DFT results

Q: What does r2SCAN on HSE06 geometries give for La on Hf's site next to Sn on Hf's site in monoclinic HfO2 (P21/c) (charge 0, spin 1/2, about C1 symmetry, nucleus: O with 3 Hf at 2.05 to 2.12 Å, 2.7 Å from the atom with the most spin)?
A: The quadrupole coupling eQVzz/h of ¹⁷O is 0.53 MHz and the net spin on the atom (in its Voronoi cell) is 0.031 electrons.

Task: estimate the HISS result for a Ge dangling bond (backed by three Si) near the interface of SiO2 on relaxed Si0.75Ge0.25(001) (0.5 Å into the Si0.75Ge0.25 from interface 2, total charge 0, reaction: Ge• + HF → Ge-F + H) (remark: one path at one site in one model; the released atom ends up bonded, not free; not checked against measurements).
Answer: energy of the initial state relative to the neutral dangling bond alone and HF in the gas 0.00 eV and energy of the transition state relative to the neutral dangling bond alone and HF in the gas 1.46 eV